Computed values

Compound & Symmetry & System & Method & Remark & Result \\
\hline
amorphous InGaZnO4 (cooled at 270 K/ps) & - & Ga atom (neighbours O at 1.86, 1.87, 1.88 and 1.89 Å; nearest metal Ga at 3.10 Å; 4.35 Å from the defect) at an O vacancy holding one H (charge 0; as H on metal; the missing O was bonded to 2 In and 1 Ga; nearest metals In at 2.0 Å, Zn at 2.2 Å, Zn at 2.6 Å, Zn at 2.7 Å and Ga at 2.9 Å) & DFT (r2SCAN) & a learned potential made the glass; it may ionize in a larger cell & integrated s spin density within the atom's PAW sphere 0.002 electrons; on-site p spin magnetisation within the PAW radius 0.001 electrons; d-orbital spin population in the atom's PAW sphere 0.000 electrons \\
an extra Mo atom in fluorosilicate glass (SiOF) with 7% F & - & charge +1, mean over cells & DFT (r2SCAN) & the glass is a bond-switching model & Mo Bader charge, transition-state configuration of migration 0.90 e; total magnetic moment at the transition state of migration 5 μB; shortest interatomic distance to Mo at the migration transition state 2.26 Å; glass strain energy at the top of the migration barrier 0.55 eV \\
hydroxyl-covered (0001) face of alpha-Al$_{2}$O$_{3}$ with 15.3 bridged OH groups/nm² & - & band of the antisymmetric deformation of CH3 bonded to O (mixed with the antisymmetric deformation of CH3 bonded to C; 2 modes per cell) at the reacting site after the step O-H* + Hf(MeCp)2Me(OMe) → O-Hf(MeCp)2(OMe)* + CH4, 1.4 nm² cell & rev-vdW-DF2 & not checked against measurements; the product may have lower forms & surface-normal component of the infrared intensity per cell 3.2 km/mol \\
Rh(acac)(CO)2 adsorbed on Al/Rh-terminated RhAl(110) & - & acac: acetylacetonate & rev-vdW-DF2 & - & ΔZPVE on adsorption -0.06 eV; net QTAIM charge on the adsorbate -1.33 e; work function change upon adsorption at one adsorbate per 1.77 nm² -0.29 eV; wavenumber of the stiffest harmonic adsorbate mode 3052 cm^-1 \\
isolated system of one neutral nickel atom and one neutral lutetium atom & - & lowest electronic state found & scalar-relativistic r2SCAN & - & excitation energy from the lowest to the next electron configuration found at 1.8 Å 0.79 eV \\
reaction ScCl* → Sc* + Cl* on Al/Sc-terminated Al3Sc(111) precovered with 13.8 Al per nm² & - & 1.16 nm² cell & r2SCAN+rVV10//rev-vdW-DF2 & the same calculation in rev-vdW-DF2 missed its lab check on clean surfaces' barriers & activation barrier relative to the adsorbed reactant 1.48 eV; reverse activation barrier from the separately adsorbed products 0.10 eV; ΔE$_{TS}$ relative to the clean surface (gas-phase reference for both) 0.88 eV \\
the reaction Si2H6* → 2 SiH3* on Si-terminated C54-TiSi2(111) & - & - & r2SCAN+rVV10//rev-vdW-DF2 & not checked against measurements & ΔE of reaction with adsorbates at infinite separation -0.37 eV \\
hydroxylated α-quartz SiO$_{2}$(0001) (9.7 geminal silanols/nm²) & - & etch step (*O)Si(OH)3 + H2O(g) + NH3(g) → *OH + NH3(g) + Si(OH)4(g) (H2O breaking the last Si-O back bond, with NH3 as the proton's relay; once the site has reacted with 1 H2O), 1.44 nm² cell & HSE06-D3(BJ)//r2SCAN+rVV10 & not checked against measurements; other bonds change too & relative energy of the separated products (separated reactants = 0) 0.85 eV; reaction energy ΔE$_{r}$ (free reactants to adsorbed products, desorption excluded) -0.77 eV; combined desorption energy of the two volatile products 1.62 eV \\
zinc-blende GaAs & F-43m, No. 216 & point defect W$_{\mathrm{i}}$, neutral, 1e20 defects/cm³ & r2SCAN + T-matrix and Boltzmann transport & this method missed its lab check & 300 K lattice thermal conductivity with phonon MFPs boundary-limited to 20 nm 4.61 W m⁻¹ K⁻¹; 300 K lattice thermal conductivity with phonon MFPs boundary-limited to 100 nm 7.75 W m⁻¹ K⁻¹; 300 K lattice thermal conductivity with phonon MFPs boundary-limited to 1000 nm 11.9 W m⁻¹ K⁻¹ \\
H$_{3}$PO$_{4}$ attack on a Si(OSiH$_{3}$)$_{3}$-OSiH$_{3}$ cluster representing SiO$_{2}$ with Si–O bond rupture in aqueous medium & - & 3 further explicit waters, etchant at 1 mol/L, associative path & ωB97M-V/SMD//B3LYP-D4 & this method missed its lab check & gas-phase electronic energy component of the Gibbs free energy of activation at 25 °C -79.0 kJ/mol; continuum solvation correction ΔΔG_solv to the free-energy barrier at 25 °C 70.6 kJ/mol; zero-point energy contribution to the Gibbs free energy of activation at 25 °C 9.3 kJ/mol; thermal enthalpy contribution to the Gibbs free energy of activation at 25 °C -8.7 kJ/mol; entropic contribution (−TΔS‡) to the Gibbs free energy of activation at 25 °C 84.2 kJ/mol \\
slab model of the monoclinic Hf$_{0.5}$Zr$_{0.5}$O$_{2}$ (110) surface (P21/c, free-standing, 8 cation layers) & - & Hf and Zr in alternate planes, with 1 H2O taken up on each face per 38 Å² cell & LDA on r2SCAN+rVV10 geometries & not checked against measurements; sensitive to the arrangement of H & magnitude of the vacuum-level offset between the two faces 0.08 eV \\
polar orthorhombic Hf$_{0.5}$Zr$_{0.5}$O$_{2}$ with Ge substituting for 6.25% of the cations & - & (111) film at -2% biaxial strain, one quasi-random Hf15Zr15Ge2O64 cell, uniform polarization reversal through the tetragonal structure & HSE06 on r2SCAN+rVV10 geometries & not checked against measurements; the path passes a structure below both polar states; the tetragonal structure is distorted & polarization reversal barrier 10.6 meV per formula unit \\
hydrogen interstitial (H_i) in amorphous In-Ga oxide with In:Ga = 2:1 & - & 180-atom sample no. 6 & DD-PBE0 & a learned potential made the glass; the activation energy is too high, to judge by measurements & effective long-range hopping barrier with the deepest site as energy zero, charge +1 1.49 eV \\
the reaction Co(Cp)* → Co(cyclo[CCHCHCHCH])* + H* on Co/Si-terminated CoSi(100) precovered with 13.7 Si per nm² & - & 1.17 nm² cell & harmonic transition-state theory on rev-vdW-DF2 & this method missed its lab check on clean surfaces' barriers; the surface itself rearranges; the layer rearranges into a higher form than its reference, and a lower one may exist & log10 of the forward rate coefficient in s⁻¹ at 200 °C -5.4; log10 of the forward rate coefficient in s⁻¹ at 300 °C -2.3; log10 of the forward rate coefficient in s⁻¹ at 400 °C -0.1 \\
gaseous Pd(allyl)(NH2) & - & name: (allyl)(amido)palladium & CCSD(T)//ωB97X-D3(BJ) & not checked against measurements & IE_v 7.99 eV; AIE 7.53 eV; electron affinity (vertical) 0.11 eV; adiabatic electron affinity 0.60 eV; VDE (anion) 1.01 eV \\
Hf$_{0.5}$Zr$_{0.5}$O$_{2}$ on SiO$_{2}$/Si(001) & - & O atom (bonded to 1 Si at 1.57 Å and 1 Zr at 2.01 Å with an angle of 125°; 0.2 Å into the amorphous Hf0.5Zr0.5O2 from the SiO2/Hf0.5Zr0.5O2 interface nearest the channel's upper face) in a stack & r2SCAN ΔSCF on HSE06 geometries & atoms' shifts narrowly missed their lab check; one small model of the interface; includes this model's interface dipole & O 1s photoelectron peak shift in binding energy, zeroed at the mean line within the amorphous SiO$_{2}$ film on the channel's upper side -1.68 eV \\
dissociative electron attachment to gas-phase Si(CF$_{3}$)Cl forming CF$_{3}$⁻ and SiCl & - & - & PBE0-D3(BJ)//ωB97X-D3(BJ) & not checked against measurements & 0 K thermochemical threshold energy 1.24 eV \\
wurtzite GaN with Y on 16.7% of the cation sites & - & (0001) film at 0% biaxial strain, one quasi-random Ga40Y8N48 cell & DFT (PBEsol) & not checked against measurements & square of the thickness-mode electromechanical coupling factor k$_{t}$ 5.5 % \\
adsorbed CH$_{2}$C(O)CHC(CH$_{2}$)O on Ru(10-11) & - & - & optB88-vdW//rev-vdW-DF2 & the same calculation in rev-vdW-DF2 missed its lab check & E$_{f}$ [CH$_{4}$(g)/H$_{2}$O(g)/H$_{2}$(g) reference] 3.22 eV \\
decomposition of surface-bound CH$_{3}$CH$_{2}$CH$_{2}$ to surface-bound CH$_{3}$CHCH$_{2}$ and hydrogen adatom on Ni(111) & - & - & harmonic transition-state theory on rev-vdW-DF2 & this method missed its lab check on barriers & log10 of the forward rate coefficient in s⁻¹ at 200 °C 12.1; log10 of the forward rate coefficient in s⁻¹ at 300 °C 12.2; log10 of the forward rate coefficient in s⁻¹ at 400 °C 12.3; 300 °C reverse rate constant per site at unit coverages, log10(k/s⁻¹) 8.0 \\
amorphous Ga-Zn oxide (Ga:Zn = 1:1) & - & O atom (bonded to 2 Ga and 1 Zn; 3.44 Å from the defect) at interstitial H (charge -1; as H on metal; nearest metals Zn at 1.6 Å, Ga at 2.2 Å, Ga at 2.4 Å, Ga at 2.9 Å and Ga at 3.0 Å) & LAK on r2SCAN geometries & such values missed their lab check; a learned potential made the glass; usually not the lowest form at this charge & NQCC C_Q for ¹⁷O 4.54 MHz \\
surface reaction NH$_{3}$* + Cl* ⟶ NH$_{2}$* + HCl* on the Mo(321) slab & - & - & optB88-vdW//rev-vdW-DF2 & the same calculation in rev-vdW-DF2 missed its lab check; the barrier may be too low, as DFT didn't follow the whole path & ΔE‡ from the separately adsorbed reactants 2.25 eV \\
Ge dangling bond backed by two O and one Ge near the GeO$_{2}$/Ge(001) interface (model 2) & - & 1.1 Å into the amorphous GeO2 from interface 1, total charge 0, reaction: Ge• + HF → Ge-F + H & HISS & one path at one site in one model; an end point may not be fully relaxed; not checked against measurements & FS energy referenced to the separated reactants, neutral dangling bond and gas-phase HF 0.90 eV; energy of the separated products relative to the separated reactants 0.84 eV \\
isolated system of one neutral calcium atom and one neutral mercury atom & - & lowest electronic state found, spin-unrestricted & scalar-relativistic LDA & unlike r2SCAN's & number of excess majority-spin electrons at a distance of 2.2 Å 0.00; number of excess majority-spin electrons at a distance of 2.4 Å 0.00 \\